[PBE+D3(BJ)] HfPtS4 in P2/m: a-axis lattice constant = 5.635 Å, b lattice parameter = 3.588 Å, lattice constant c = 5.863 Å, mass density = 7.035 g cm⁻³, mean distance to the closest neighbouring atom = 2.441 Å, conventional unit cell angle β = 92.28 °
[GGA-PBEsol] Fe3Co2Ni in P-3m1: a-axis lattice constant = 3.956 Å, lattice constant c = 4.845 Å, mass density = 8.699 g cm⁻³, mean distance to the closest neighbouring atom = 2.412 Å, minimum distance from Ni to its nearest neighbors = 2.423 Å, maximum first-shell bond length around nickel = 2.431 Å
[GGA-PBE] Co3Fe2Ni3 in P4mm: a-axis lattice constant = 3.549 Å, lattice constant c = 7.077 Å, mass density = 8.656 g cm⁻³, mean distance to the closest neighbouring atom = 2.496 Å
[PBE+D3(BJ)] SeTeW in P-6m2: a-axis lattice constant = 3.385 Å, lattice constant c = 13.28 Å, mass density = 9.840 g cm⁻³, mean distance to the closest neighbouring atom = 2.633 Å